DFT results

Task: estimate the HSE06 result for a Cu-on-Si substitution ($\mathrm{Cu_{Si}}$) in alpha-quartz SiO$_{2}$ (charge -1, spin 1, about C2 symmetry, nucleus: O with 2 Si at 1.60 to 1.62 Å, 4.33 Å from the atom with the most spin, mean of 2 alike).
Answer: ¹⁷O isotropic hyperfine coupling constant -3.15 MHz, A$_{dip}$(¹⁷O) (A∥ = A$_{iso}$ + 2A_dip) -0.74 MHz, e²qQ/h for ¹⁷O -5.45 MHz, EFG asymmetry parameter η 0.17, site spin magnetisation (Voronoi-cell integration) 0.008 electrons and s-projected spin magnetization within the atom's PAW sphere 0.001 electrons

Task: estimate the DD-PBE0 on HSE06 geometries result for a Hf vacancy defect ($\mathrm{Vac_{Hf}}$) in HfO$_{2}$ (Pca2$_{1}$) (charge -1, spin 1/2, about C1 symmetry, nucleus: O with 1 O at 1.32 Å and 2 Hf at 2.26 to 2.39 Å, 1.32 Å from the atom with the most spin) (remark: the state is in doubt; the electron may be partly the host's own).
Answer: ¹⁷O isotropic hyperfine coupling constant -35.7 MHz, A$_{dip}$(¹⁷O) (A∥ = A$_{iso}$ + 2A_dip) -58.9 MHz, e²qQ/h for ¹⁷O -14.3 MHz and site spin magnetisation (Voronoi-cell integration) 0.328 electrons